Computed values

We ran r²SCAN on a (110)-oriented TiNbSi4 surface (space group F222, #22) (4.1 Å thick film) (remark: doubtful: it includes the strain energy of another functional's geometry) and found that its surface energy is 2.00 J/m2.
We ran DFT-LDA on a neutral Pb-on-Te antisite (site 1 of 2) in Pb3CdSeTe3 (space group Pmmm) (32-atom cell) (remark: doubtful) and found that its net spin moment of the cell is 0.399 μB and its largest spin moment on one atom is 0.114 μB.
When Ir2AuZn3 (space group P4/mmm, #123) is calculated with r²SCAN, the density of states within about 0.4 eV of the Fermi level is 0.300 states/eV per atom.
When a (001)-oriented NiAu2Zn2 surface (space group C2/m, #12) (5.3 Å thick film) is calculated with PBEsol+DMFT, the largest lasting moment of a d shell in the paramagnet is 0.095 μB, the largest instantaneous moment of a d shell is 0.925 μB and the mass enhancement of the quasiparticles is 1.249.
When a Ba-on-Rb substitution in RbLaTl2Br6 (space group R3, #146) (substitution level 1/4) is calculated with PET-OMat-S (machine-learned potential), the substitution energy is -0.95 eV.
We ran SevenNet-0 (machine-learned potential) on Zn substituting for Pt in TaPt (space group Pmma) (1 in 16) and found that its substitution energy is 1.13 eV.
When a B-on-C substitution (next to 2 Hf and 4 Ta) in HfTa4C5 (space group I4/m, #87) (substitution level 1/15) is calculated with MS1, the density of states within about 0.4 eV of the Fermi level is 0.287 states/eV per atom.
When Hf4IrRh3As4 (space group P-43m, #215) is calculated with r²SCAN, the transverse speed of sound in a polycrystal is 2.361 km/s and the elastic Debye temperature is 298.4 K.
We ran HSE on a (10-10)-oriented Zr3Ni4Si2 surface (space group P-62m, #189) (21.8 Å thick film) and found that its work function is 3.78 eV.
We ran r²SCAN on a Bi-on-Ge substitution (site 4 of 5) in SnGe5 (space group P6_3mc, #186) (substitution level 1/40) (remark: doubtful) and found that its net spin moment of the cell is 0.000 μB and its largest spin moment on one atom is 0.000 μB.
When a Mg-on-Al substitution in ordered Sc0.5In0.25Al0.25N (space group Cmmm, #65) (substitution level 1/6) is calculated with DFT-LDA, the computed widest gap near the Fermi level is 0.824 eV and the computed gap between filled and empty levels is 0.000 eV.
We ran r²SCAN on a (110)-oriented LaY4Au5 surface (space group P4/mmm, #123) (7.5 Å thick film) and found that its density of states within about 0.2 eV of the Fermi level is 0.767 states/eV per atom.
We ran HSE03 on a (10-11)-oriented AlB2-type HfB2 surface (space group P6/mmm, #191) (19.2 Å thick film) and found that its density of states within about 0.2 eV of the Fermi level is 0.135 states/eV per atom.
We ran GGA-PBEsol on Ba4Te3Se (space group Im-3m) (remark: doubtful: the cell and its end members may not have kept one structure) and found that its energy of mixing from BaTe and BaSe in the Pm-3m structure is 23.01 meV/atom.
We ran HSE on V4Co3Ru (space group Im-3m) and found that its formation energy is -0.32 eV/atom.
We ran vdW-DF3-opt2 on SrRhCoSi2 (space group I-4m2, #119) and found that its density of states within about 0.4 eV of the Fermi level is 0.453 states/eV per atom.